Calculated properties

| compound | space group | case | functional | remark | electron band mass [m0] |
|---|---|---|---|---|---|
| La₅V₂O₁₂ | C2/m | FM spin arrangement | DFT (r2SCAN) | doubtful | 2.61 |